MgZnO2 [Pmc21], neutral O vacancy (site 1 of 2), 32-atom cell
functional: r2SCAN
calculated largest gap near E_F: 2.631 eV
calculated ε(lowest unoccupied) − ε(highest occupied): 2.631 eV
lab value: Mg0.5Zn0.5O (alloy): band gap = 4.5 eV (film)

ScCu2InO4 [P-3m1], Sn substituting for In, under -1% of biaxial strain in the (0001) plane, 1 in 4
functional: PBE
calculated largest gap near E_F: 0.320 eV
calculated ε(lowest unoccupied) − ε(highest occupied): 0.000 eV

GaInSSe [P-6m2]
functional: LDA
calculated largest gap near E_F: 0.280 eV
calculated ε(lowest unoccupied) − ε(highest occupied): 0.280 eV

GeSi3O8 [Cmmm], neutral helium interstitial, 24-atom supercell
functional: rSCAN
calculated largest gap near E_F: 4.778 eV
calculated ε(lowest unoccupied) − ε(highest occupied): 4.778 eV

GeSi2N4 [Imma], neutral vacancy on the nitrogen sublattice (next to 1 Ge and 3 Si), 28-atom supercell
functional: PBEsol
calculated largest gap near E_F: 0.994 eV
calculated ε(lowest unoccupied) − ε(highest occupied): 0.000 eV

Sb2SeTe2, neutral vacancy on the antimony sublattice (next to 6 Te) in a sheet, 35-atom supercell
functional: HSE06
calculated largest gap near E_F: 1.062 eV
calculated ε(lowest unoccupied) − ε(highest occupied): 0.153 eV
highest spin magnetic moment among all atomic sites: 0.227 μ_B

Sb2SSeTe [R3m], neutral interstitial sulfur, 35-atom supercell
functional: LAK
calculated largest gap near E_F: 0.513 eV
calculated ε(lowest unoccupied) − ε(highest occupied): 0.513 eV

AlGaZnO4 [R3m]
functional: HSE06
calculated largest gap near E_F: 3.534 eV
calculated ε(lowest unoccupied) − ε(highest occupied): 3.534 eV

BeLaSbO [P4/nmm], neutral vacancy on the lanthanum sublattice, 32-atom supercell
functional: PBE
calculated largest gap near E_F: 0.646 eV
calculated ε(lowest unoccupied) − ε(highest occupied): 0.000 eV

Zn2Mg2S3Se [P3m1], neutral interstitial magnesium, 32-atom supercell
functional: GLLB-SC
calculated largest gap near E_F: 1.616 eV
calculated ε(lowest unoccupied) − ε(highest occupied): 1.616 eV

GeSi5 [P-3m1]
functional: HSE06
calculated largest gap near E_F: 1.185 eV
calculated ε(lowest unoccupied) − ε(highest occupied): 1.185 eV

ZrTi3O8 [Cm]
functional: PW91
calculated largest gap near E_F: 2.313 eV
calculated ε(lowest unoccupied) − ε(highest occupied): 2.313 eV